Calculated properties

compound, space group, method, magnetic moment per atom [μB per atom]
VSnS3Se, P3m1, DFT-LDA, 0.17